Calculated properties

compound  symmetry  functional  net magnetic moment [μB/atom]
Pd3V13  Amm2  r²SCAN  0.00
Ba2US5H  Cmc2_1  r2SCAN+rVV10  0.00